First-principles data

[rigid-ion Morse (force field)] MnO (space group No. 119), under biaxial strain of -0.75% in the (001) plane: average in-plane stress (σxx + σyy)/2 (tensile > 0) = 0.216 GPa